Calculations on Ni8Si (I4/mmm) with DFT (r2SCAN) yield a bulk modulus of 224 GPa.
Calculations on Mg_i in Ga2BiP (I-42d) with DFT (r2SCAN) yield a change of the cell's net moment with one Mg atom added of 0.00 μB.
With r2SCAN+rVV10, we obtain for Ca15Bi32MgO64 (C2/m) a density of 7.38 g/cm³, an energy above competing phases of 28 meV/atom and a cohesive energy of 4.56 eV/atom.
Calculations on Cu_i in Ba2CaO3 (P-3m1) with r2SCAN, against HSE06's band edges yield a defect's deepest level, from the nearer band edge of 1.65 eV.
Calculations on wurtsalt ZnZrN2 (P3m1) with G0W0 with spin-orbit coupling yield a calculated band gap of 3.13 eV.
Calculations on příbramite (CuSbSe2) (Pnma) with DFT (r2SCAN) yield an electronic permittivity by r2SCAN of 15.41.
Calculations on GdCrTeO6 (P-31c) with DFT (r2SCAN) yield a volume of 12.6 Å³/atom.
Calculations on V_In (q = 0) in LaInO (P4/nmm) (μ_In at the In-rich limit) with r2SCAN+rVV10 yield a formation energy of 0.93 eV.
Calculations on CaAu2Al3 (C2/m) with DFT (r2SCAN) yield a formation energy of -0.61 eV/atom.
Calculations on SiTeS (C2/m) with r2SCAN+rVV10 yield a volume of 29.9 Å³/atom.
Calculations on P_Ga in Ga3AlO6 (P-1) with the study of a defect in HSE06 (with r2SCAN's lattice and size correction) yield a defect's donor level by HSE06, below the conduction-band bottom of 0.21 eV and a defect's deepest level by HSE06, from the nearer band edge of 0.21 eV.
Calculations on half-Heusler LiMgSb (F-43m) with DFT (r2SCAN) yield an electronic permittivity by r2SCAN of 7.85.